When a 2D slab of rhombohedral hafnium zirconium sulfide (HfZr$_2$S$_6$) (R$\bar{3}$, No. 148) (2 layers thick) is calculated with vdW-DF3-opt2, the ionization energy is 6.57 eV. We ran MACE-MPA-0 (machine-learned potential) on tetragonal Rh$_8$Ni intermetallic (I4/mmm, No. 139) and found that its Voigt–Reuss–Hill shear modulus is 133.1 GPa, its polycrystalline Young's modulus (Hill) is 344.4 GPa, its C$_{11}$ is 472.5 GPa, its C$_{12}$ is 144.5 GPa, its C$_{13}$ is 213.9 GPa and its C$_{33}$ is 409.0 GPa. We ran r²SCAN on Ru2CoAg (P3m1) and found that its volume is 13.9 Å3/atom. When tetragonal rhodium aluminum antimonide (Rh$_8$Al$_7$Sb) (I4/mmm, No. 139) (short dopant–dopant distance) is calculated with GGA-PBEsol (remark: doubtful), the pair interaction energy (negative = attractive) is -0.356 eV. We ran PET-OMat-S (machine-learned potential) on Ta2Nb2Se3S3 (Pm) and found that its enthalpy of formation is -0.90 eV atom⁻¹. We ran GGA-PBEsol on neutral interstitial carbon (C$_{i}$) in tetragonal ZrBi intermetallic (P4/nmm, No. 129) (32-atom supercell) and found that its density of electronic states g(E) within roughly 0.4 eV on either side of the Fermi level is 0.610 states/eV per atom. We ran DFT-LDA on TiRu2NiAlSi (I4mm) (remark: doubtful: it includes the strain energy of another functional's geometry) and found that its ΔE$_{mix}$ vs. P4mm TiRu$_2$NiAl$_2$ and P4mm TiRu$_2$NiSi$_2$ is -33.61 meV atom⁻¹. When rhombohedral SnGaCuSiO$_6$ (R3, No. 146) is calculated with AM05, the density of electronic states g(E) within roughly 0.4 eV on either side of the Fermi level is 0.448 states/eV per atom. We ran r²SCAN on a 2D slab of diarsenic tritelluride and found that its lattice parameter a is 4.049 Å and its thickness d from the bottommost to the topmost atom is 6.900 Å. When orthorhombic Pt$_2$Cu intermetallic (Cmcm, No. 63) is calculated with HSE, the theoretical band-gap energy is 0.00 eV. We ran GGA-PBEsol on orthorhombic SnIn$_2$Pd$_2$RhY$_3$(010) (Amm2, No. 38) (t$_{film}$ = 19.7 Å) and found that its surface energy γ is 1.48 J/m². We ran HSE on Mg3Cd5Se8 (Pm) and found that its theoretical widest gap in the density of states around E$_F$ is 2.289 eV and its theoretical energy gap between occupied and unoccupied states is 2.289 eV. When zinc on the copper site (Zn$_{Cu}$) (5-fold site) in tetragonal Sr$_2$Cu$_3$InSn$_4$ intermetallic (P$\bar{4}$m2, No. 115) (1 of 12 replaced) is calculated with SOGGA11 (remark: doubtful: it includes the strain energy of another functional's geometry), the ΔE$_{sub}$ is 0.00 eV. When a neutral sodium antisite on the zinc site (Na$_{Zn}$) (site 2 of 3) in monoclinic potassium sodium zinc oxide (KNaZn$_3$O$_4$) (Cm, No. 8) (27-atom supercell) is calculated with GGA-PBEsol (remark: doubtful: the moment doesn't fit the electron count, so bands are partly filled on this k-mesh), the total spin moment per cell is 0.868 μ_B and the largest atomic spin magnetic moment is 0.202 μ_B. When Bi substituting for Te (next to 1 Hg and 3 Zn) in BeHg3Zn2Te6 (Cm) (1 in 18) is calculated with r²SCAN, the ΔE$_{sub}$ is 1.81 eV. When MgAgSb (I-4c2) is calculated with DFT-LDA, the density of electronic states g(E) within roughly 0.4 eV on either side of the Fermi level is 0.134 states/eV per atom. When a neutral copper-site vacancy (V$_{Cu}$) in triclinic Ti$_5$Cu$_2$Al$_3$ intermetallic (P$\bar{1}$, No. 2) (30-atom host supercell, chemical potentials taken from the elemental phases) is calculated with rev-vdW-DF2 (remark: doubtful: it includes the strain energy of another functional's geometry), the formation energy E$_f$ is 1.92 eV. We ran PET-OMat-S (machine-learned potential) on triclinic Sc$_4$Hf$_3$Zr$_3$Co$_4$ intermetallic (P$\bar{1}$, No. 2) and found that its transverse acoustic velocity v$_T$ in polycrystalline form is 2.083 km/s and its θ$_D$ from elastic constants is 258.9 K. When Y4HfZr2O12 (P-1) is calculated with r²SCAN-L (remark: doubtful), the electron band mass is 2.05 m_e. When hafnium on the zirconium site (Hf$_{Zr}$) in rhombohedral yttrium zirconium tantalum nitride (Y$_3$Zr$_3$TaN$_8$) (R$\bar{3}$m, No. 166) (1 of 12 replaced) is calculated with PET-OMAD-S (machine-learned potential), the ΔE$_{sub}$ is -0.15 eV. We ran r²SCAN on a neutral tin-site vacancy (V$_{Sn}$) in tetragonal YRh$_2$Sn intermetallic (P4/mmm, No. 123) (32-atom supercell) and found that its mean outward displacement of first-shell atoms from the defect site is -0.029 Å and its maximum host-atom displacement is 0.272 Å. When neutral interstitial hydrogen (H$_{i}$) in tetragonal Ta$_5$Pd intermetallic (P4/mmm, No. 123) (24-atom supercell) is calculated with r²SCAN, the maximum host-atom displacement is 0.150 Å. We ran PET-OMat-S (machine-learned potential) on SnSi5C2 (Pmm2) and found that its volume is 14.9 Å3/atom. We ran HSE on neutral interstitial molybdenum (Mo$_{i}$) in tetragonal hafnium molybdenum silicide (Hf$_5$MoSi$_4$) (P4/m, No. 83) (30-atom host supercell, chemical potentials taken from the elemental phases) (remark: doubtful: it includes the strain energy of another functional's geometry) and found that its formation energy E$_f$ is 4.70 eV. We ran r²SCAN+rVV10 on silver on the tantalum site (Ag$_{Ta}$) in D022 Pd$_3$Ta (1 of 9 replaced) (remark: doubtful: it includes the strain energy of another functional's geometry) and found that its ΔE$_{sub}$ is 1.64 eV. We ran GAM on the (10$\bar{1}$0) facet of trigonal barium cobalt oxide (BaCoO$_2$) (P3$_1$21, No. 152) (t$_{film}$ = 11.5 Å) and found that its WF is 2.67 eV. We ran r²SCAN on the (010) facet of orthorhombic Fe$_4$Co$_4$PtNi intermetallic (Amm2, No. 38) (t$_{film}$ = 7.2 Å) and found that its theoretical band-gap energy is 0.00 eV. When trigonal barium aluminum tin hydride (BaAlSnH) (P3m1, No. 156) is calculated with GGA-PBEsol (remark: without LO-TO splitting), the top zone-centre optical mode is 1261 1/cm. We ran HSE on the (100) surface of NaLiZnO2 (C2/m) (5.3 Å film) and found that its electron affinity is 1.48 eV. When the (010) facet of orthorhombic TaNbMo$_2$ intermetallic (Cmm2, No. 35) (t$_{film}$ = 4.6 Å) is calculated with r²SCAN, the surface energy γ is 2.71 J/m². When monoclinic zirconium titanium germanide (Zr$_2$Ti$_3$Ge$_4$) (P2$_1$/c, No. 14) is calculated with r²SCAN+SOC, the density of electronic states g(E) within roughly 0.4 eV on either side of the Fermi level is 0.587 states/eV per atom. When nickel on the silicon site (Ni$_{Si}$) in γ-pentaniobium trisilicide (1 of 12 replaced) is calculated with GGA-PBEsol (remark: doubtful: the average over energy may be far from the value at the Fermi level itself, and can even change the other way), the density of electronic states g(E) within roughly 0.4 eV on either side of the Fermi level is 0.709 states/eV per atom.